Calculated properties

We ran r²SCAN on Cu2HgGeSe2S2 (space group Fmm2) and found that its average Bader volume of Cu is 14.6 Å^3, its average Bader volume of Hg is 24.9 Å^3, its average Bader volume of Ge is 15.1 Å^3, its average Bader volume of Se is 27.4 Å^3 and its average Bader volume of S is 24.1 Å^3.
When La3Pd3Bi4 (space group I-43d) is calculated with r2SCAN+rVV10, the ΔHf is -1.0 eV/atom.
When Gd(SH)S (space group P21/m) is calculated with r²SCAN, the NN H–S separation is 1.34 Å and the NN Gd–S separation is 2.75 Å.
When C11H15N5O3S (space group P21) is calculated with r2SCAN+rVV10 shifted to the HSE06 gap, the refractive index n along [010] at λ = 589 nm is 1.59, the refractive index n at 26° from [100] (λ = 589 nm) is 1.88 and the principal index of refraction at λ = 589 nm with vibration direction 35° from c is 1.98.
We ran r2SCAN+rVV10 on Cs2PbI4 (space group C2/m) and found that its Cs 5p orbital occupancy per atom is 6.0, its centre of gravity of the occupied Cs 5p states with respect to the top of the valence band is -7.55 eV, its Pb 6s orbital occupancy per atom is 2.0, its centre of gravity of the occupied Pb 6s states with respect to the top of the valence band is -6.72 eV, its Pb 6p orbital occupancy per atom is 1.6 and its I 5p orbital occupancy per atom is 5.5.
We ran r²SCAN on TlUO3F (space group P21/m) and found that its average Bader charge of Tl is 0.86 e, its average Bader charge of U is 3.07 e, its average Bader charge of O is -1.05 e and its average Bader charge of F is -0.77 e.
We ran r2SCAN+U on CaMnGe2O7 (space group C2) and found that its C44 is 63.7 GPa, its C55 is 92.6 GPa, its C66 is 57.3 GPa, its C15 is 4.2 GPa, its C25 is 41.3 GPa and its C35 is 25.4 GPa.
We ran r2SCAN+rVV10 on C18H10Cl2O2 (space group P-1) and found that its V/N is 11 A^3/atom.